Computed values

Si on Ga's site near the interface of Al2O3 on cation-terminated In0.5Ga0.5As(001), 3.7 Å into the In0.5Ga0.5As from interface 1, the upper cation-terminated (001) face of In0.5Ga0.5As against Al2O3 by HSE06 hybrid DFT (remark: one site in one model; shallow levels aren't counted) => charge state stable throughout the band gap of In0.5Ga0.5As 1 e
wurtzite AlN [P63mc], Zn on Al's site next to Zn on Al's site, charge +1, spin 3/2, about Cs symmetry, nucleus: Al with 4 N at 1.87 to 1.91 Å, 1.91 Å from the atom with the most spin, mean of 2 alike, the lower in isotropic coupling's size of 2 such by r²SCAN on HSE06 geometries (remark: the isotropic part lacks core polarization) => isotropic hyperfine parameter a for ²⁷Al -6.96 MHz, axial part b of the aluminum-27 hyperfine interaction (A∥ = A_iso + 2b) 0.30 MHz